Calculated properties

With rev-vdW-DF2, we obtain for [Al(CH3CH(CH2)CH3)3F] adsorbed on the IrAl(110) slab with both Al and Ir in its terminating layer (remark: a bond is so stretched that an adsorbate may be little more than its pieces) a shortest bond from adsorbate C to surface Ir of 2.20 Å, a shortest bond from adsorbate F to surface Al of 1.95 Å, a longest C-C bond length within the adsorbate of 1.54 Å, a Al-C bond length within the adsorbate of 1.97 Å and a Al-F bond length within the adsorbate of 1.77 Å.

With rev-vdW-DF2, we obtain for Ir(CH2CHCH2)3 adsorbed on Ir(111) a shortest bond from adsorbate C to surface Ir of 2.14 Å, a shortest bond from adsorbate H to surface Ir of 1.92 Å, a longest Ir-C bond length within the adsorbate of 2.19 Å, a longest C-C bond length within the adsorbate of 1.49 Å and a C-H bond length within the adsorbate of 1.18 Å.

Calculations on CH2NCH* on Si-terminated IrSi(011) (setting with b < a < c) with rev-vdW-DF2 yield a shortest bond from adsorbate C to surface Ir of 2.09 Å, a shortest bond from adsorbate C to surface Si of 1.93 Å, a C-H bond length within the adsorbate of 1.10 Å and a longest C-N bond length within the adsorbate of 1.44 Å.